At the r2SCAN+rVV10 level, S at the coincidence interface of Mo(110) with two sheets of graphene (most stable site, one solute atom per 1.12 nm², matched at 16:22 surface cells, rotated by 6.2°, graphene strained by -0.1% and -2.6%) (remark: an idealized interface, with no sites tried inside the graphene) shows a nearest Mo neighbor distance of the S solute of 2.52 angstrom, a nearest C neighbor distance of the S solute of 3.27 angstrom, a S solute charge from Bader analysis of -1.04 e and a Voronoi volume V_V of solute S of 16.4 Å3.